SiO<sub>2</sub> on (110)-oriented Si, Si atom (bonded to 3 O at 1.62 to 1.64 Å and 1 Si at 2.41 Å; 1.2 Å from the defect's centre; 2.6 Å into the amorphous SiO2 from the interface) at an O vacancy (charge 0; 3.4 Å into the amorphous SiO2 from the interface) in a stack / hybrid DFT (HSE06) (remark: one small model of the interface) / ground-state Si partial charge from intrinsic atomic orbitals: 1.38 e